InAl3P4 (R3m), neutral In on the P site (In_P) (site 1 of 4), 32-atom cell; HSE; calculated gap between filled and empty levels: 0.000 eV
In2Al2PSb3 (P-4m2), Ge at the P position (Ge_P), 1 in 4; r²SCAN; lattice constant a: 4.377 Å; lattice constant c: 12.54 Å; mean distance from the doped site to its 4 nearest neighbours: 2.617 Å; change in volume per atom: 0.620 %
PtTe (P63/mmc), (10-10) surface, 7.3 Å film; GGA-PBEsol; density of states within about 0.2 eV of the Fermi level: 0.551 states/eV per atom
Y4SiSe3(100) surface (I4/mmm), 14.3 Å film; SG4; density of states within about 0.2 eV of the Fermi level: 0.393 states/eV per atom
BaGa3Al(100) surface (I4mm), 11.4 Å film; N12 (remark: doubtful: it includes the strain energy of another functional's geometry); surface energy: 0.8 J/m²
MnFe3 (I4/mmm); GGA-PBEsol (remark: doubtful); formation energy: 0.0 eV per atom
Ni8SnAs2 (P-1), (100) surface, 8.2 Å film; GGA-PBEsol; surface energy: 1.5 J/m²
SrSiV2O8 (P-3), (10-10) surface, 9.2 Å film; HISS; ionization energy: 10.1 eV